Crystal; System; Method; Remark; Result
one adsorbed Os atom at an A-type step (square, {100}-like step face) on Os(0001); -; PBEsol; the same calculation in r2SCAN+rVV10 missed its lab check on barriers; "E_hop for descent over the step (from the upper edge) 1.172 eV; Ehrlich–Schwoebel barrier for hopping (step-descent saddle energy minus terrace saddle energy) -0.014 eV"
gas-phase dissociative ionization e⁻ + MnCp(CO)(CNMe) → MnCp(CNMe)⁺ + CO + 2 e⁻; CNMe: methyl isocyanide; PBE0-D3(BJ)//ωB97X-D3(BJ); "not checked against measurements; a ground state's spin is unsure"; thermodynamic threshold energy at 0 K 6.07 eV
monoclinic hafnium oxide; oxygen vacancy neighboring the oxygen vacancy, O sites with 4 Hf ligands, mean bond length 2.20 Å, and 3 Hf ligands, mean bond length 2.08 Å, net spin moment 0 μB when the charge is +2 and 1 μB when it is +1, metastable geometry at charge +2; r²SCAN; "the pair isn't bound at some charges; the host also self-traps holes; such barriers missed their lab check, and real ones can be far lower"; "classical hole trapping barrier from configuration-coordinate potential energy curves, defect charge +1 before capture 1.38 eV; Marcus barrier for valence-band hole capture by the +1 charge state 1.32 eV"
a-InGaZnO4 with 6.9 surface OH sites per nm²; band of the O-H stretch of weakly hydrogen-bonded OH bonded to two Zn (one mode per cell) at the reacting site before the step O-HfCl3* + H2O → O-HfCl2(OH)* + HCl (earlier: HfCl4 binds at O-H and loses Cl as HCl), lateral cell size 1.2 nm²; r2SCAN+rVV10; "such values missed their lab check in r2SCAN+rVV10; one small patch, and a learned potential made the glass; other bonds also changed, which the equation doesn't show; rough for a hydrogen-bonded group"; anharmonic vibrational frequency in the Morse approximation 3536 cm⁻¹